First-principles data

| Crystal | Symmetry | System | Theory | Remark | Result |
|---|---|---|---|---|---|
| (100) Sc4FeCo3 surface | I4/mmm | slab thickness = 6.5 Å | HISS | - | D(E) averaged from about 0.2 eV below to about 0.2 eV above EF 0.352 states/eV per atom; largest atomic spin magnetic moment 2.759 μ_B |
| RaAg2SnSe4 | I222 | neutral selenium on the silver site (SeAg), 32 atoms per supercell, pure elements as reference | DFT-HSE06 | doubtful: it includes the strain energy of another functional's geometry | E_form 1.5 eV |
| LaCo4B4 | P42/n | - | DFT (LDA) | doubtful: it includes the strain energy of another functional's geometry | heat of formation -0.5 eV/atom |
| MgCd5S2Se4 | R3 | indium replacing cadmium (InCd) (next to 1 S and 3 Se), 1 out of 10 | DFT-HSE06 | doubtful: it includes the strain energy of another functional's geometry | substitutional energy 1.3 eV |
| Sr2PdGa3 | P-6m2 | - | DFT-PBEsol | - | lowest Γ-point phonon frequency excluding acoustic modes (imaginary reported as negative) 64.69 1/cm |
| Ag14InSn | P4/mmm | neutral silver vacancy (VAg) (site 1 of 5), 32 atoms per supercell | DFT-PBEsol | - | D(E) averaged from about 0.4 eV below to about 0.4 eV above EF 0.293 states/eV per atom |
| (001) V2Al3 surface | P4132 | slab thickness = 8.3 Å | DFT-r2SCAN | - | surface energy σ 1.8 J/m² |
| Bi2OSF2 | Pmc21 | (110) surface, 3.4 Å film | DFT-HSE06 | - | theoretical lowest direct band-gap energy E_dir 2.920 eV |
| GdAgGe | P-62m | - | DFT-HSE06 | - | theoretical bandgap 0.0 eV |
| (11-20) BeCd4SSe4 surface | R3m | slab thickness = 4.1 Å | DFT-PBEsol | - | valence band maximum below the vacuum level 5.9 eV |
| (010) InAl4PAs4 surface | Cm | slab thickness = 6.1 Å | DFT-HSE06 | - | valence band maximum below the vacuum level 5.8 eV |
| Co3Se4O10Cl2 | C2/m | neutral oxygen vacancy (VO) (site 2 of 3), 38 atoms per supercell | DFT-PBEsol | doubtful | theoretical largest energy gap near the Fermi level 0.359 eV |
| In2MnTeO8 | Cmmm | Tl substituting for In, 25% Tl | DFT-HSE06 | - | theoretical largest energy gap near the Fermi level 1.962 eV; theoretical energy gap between occupied and unoccupied states 1.962 eV; net μ_spin per cell 6 μ_B; largest atomic spin magnetic moment 2.792 μ_B |
| Cr4GeC2P | P-6m2 | selenium replacing phosphorus (SeP), 1 out of 4 | PBEsol+DMFT | - | largest paramagnetic-state d-shell local moment at long times 0.947 μ_B; maximum equal-time d-shell moment 2.154 μ_B |
| MnAu2Ag6 | C2/m | (100) surface, 11.7 Å film | DFT-r2SCAN | - | average nearest-neighbor distance 2.821 Å; separation of the film's two opposite outermost atomic planes 10.89 Å; shortest interatomic distance 2.777 Å |
| Ga12Al9Ge2P19 | P1 | pair arrangement: intermediate | DFT-PBEsol | doubtful | defect pairing energy (negative when pairing is favourable) 0.171 eV |
| CdPSe2S | - | antimony replacing selenium (SbSe) in a sheet, 1 out of 12 | DFT-HSE06 | - | work function 5.3 eV |
| (110) LaSb surface | P4/mmm | slab thickness = 14.6 Å | optB86b-vdW | doubtful | work function 3.7 eV |
| (110) Ca2PtAu surface | P21/m | slab thickness = 10.2 Å | PET-MAD-S 1.6 (machine-learned potential) | - | surface energy σ 1.0 J/m² |
| Sn2Ge3C | Cm | neutral C interstitial, 30-atom cell, from the pure elements | r2SCAN+rVV10 | doubtful: it includes the strain energy of another functional's geometry | E_form 1.3 eV |
| Mg2ZnGa9 | P4/mmm | neutral interstitial magnesium (Mg(i)), 24 atoms per supercell | DFT-r2SCAN | - | maximum host-atom displacement Δr_max 4.076 Å |
| RbMnO2 | P-1 | neutral oxygen vacancy (VO) (site 6 of 6), 24 atoms per supercell | DFT-HSE06 | not the ground state; doubtful: the run may have ended in a false, metastable or unconverged electronic or spin state | mean outward NN displacement Δr around the defect 0.075 Å; maximum host-atom displacement Δr_max 0.351 Å |
| Pb3CdSn2Se6 | P1 | neutral cadmium on the lead site (CdPb) (site 3 of 3), 24 atoms per supercell, pure elements as reference | r2SCAN+rVV10 | - | E_form 0.2 eV |
| MgPtPd2 | P4/mmm | Ni substituting for Pd, 1 in 16 | DFT-r2SCAN | - | lattice parameter a 3.930 Å; lattice parameter c 3.900 Å; average distance from the dopant site to its 12 nearest neighbors 2.736 Å; atomic volume change ΔΩ/Ω0 -0.804 % |
| Hf2Ta3VC6 | C2/m | neutral carbon vacancy (Vac(C)) (next to 3 Hf and 3 Ta), 36 atoms per supercell | DFT-r2SCAN | - | mean outward NN displacement Δr around the defect 0.077 Å; maximum host-atom displacement Δr_max 0.125 Å |
| YPt6Ga | P4/mmm | copper replacing platinum (CuPt) (next to 2 Ga, 8 Pt and 2 Y), 1 out of 24 | r2SCAN+SOC | - | D(E) averaged from about 0.4 eV below to about 0.4 eV above EF 0.537 states/eV per atom |
| MgCdZn3Te5 | R3m | - | PET-OMat-S+D3(BJ) (machine-learned potential) | without LO-TO splitting | maximum zone-center phonon frequency (no LO-TO splitting) 285 1/cm |
| tetragonal zircon BiVO4 | I41/amd | Co substituting for Bi, 25% Co | rMGGAC | - | net μ_spin per cell 0.000 μ_B; largest atomic spin magnetic moment 0.104 μ_B |
| Ru5Co3 | P3m1 | - | DFT-r2SCAN | doubtful | heat of formation 0.1 eV/atom |
| TaW2Mo | P4mm | - | EAM (force field) | without LO-TO splitting | maximum zone-center phonon frequency (no LO-TO splitting) 219 1/cm |
| Zr3RhPd2Al3 | P-62m | (10-10) surface, 6.2 Å film | DFT-PBEsol | - | surface energy σ 2.1 J/m² |
| (100) ZrPd2Al5 surface | I4/mmm | slab thickness = 6.1 Å | r2SCAN+D3(BJ)-ATM | - | surface energy σ 1.9 J/m² |